DFT results

[r2SCAN+rVV10] In2TeSe (P-6m2), (0001)-oriented surface, Te termination above In, from the bulk band edges: electron affinity (EA) = 4.69 eV
[r2SCAN+U+rVV10] CoPO3F·3H2O (P-1), (11-1) surface, ending in 2 H over half a plane of O, half a plane of O and PO2FH2, from the bulk band edges: electron affinity (EA) = 2.50 eV
[r²SCAN] RbYbO2 (R-3m), (10-11)-oriented surface, a half-occupied layer of Rb termination above O, from the bulk band edges: electron affinity (EA) = 1.28 eV
[HSE06] Hf2Pd2InBi (I-42d), (001)-oriented surface, a half-occupied layer of Pd termination above Hf2InBi, from the bulk band edges: electron affinity (EA) = 3.73 eV
[r²SCAN] K2SrNb6Cl18 (R-3), (10-11) surface, ending in Cl over 2 Cl, from the bulk band edges: electron affinity (EA) = 4.00 eV
[r²SCAN] Sr6Mg7H26 (C2/m), (010)-oriented surface, a half-occupied layer of Mg2H16 termination above Sr6Mg5H10, from the bulk band edges: electron affinity (EA) = 2.07 eV
[HSE06] HfTiO4 (hafnium titanate) (I-4m2), (100)-oriented surface, HfTiO4 termination above HfTiO4, from the bulk band edges: electron affinity (EA) = 3.80 eV
[HSE06] CuAlTeS (Cc), (110) surface, ending in Te over Al, from the bulk band edges: electron affinity (EA) = 3.41 eV
[r²SCAN] Ti6Ga2O (Fm-3m), (100)-oriented surface, Ti2Ga2 termination above Ti4O, from the bulk band edges: electron affinity (EA) = 3.71 eV
[HSE06] ScVPt2Sn2 (Pmn2_1), (011)-oriented surface, Sc termination above Pt, from the bulk band edges: electron affinity (EA) = 3.24 eV
[HSE06] Ba3CaSi2 (Ibam), (010)-oriented surface, Ba termination above Si, from the bulk band edges: electron affinity (EA) = 1.58 eV
[r²SCAN] Mg3Ta6O11 (P-3m1), (01-11)-oriented surface, Mg termination above Ta, from the bulk band edges: electron affinity (EA) = 1.53 eV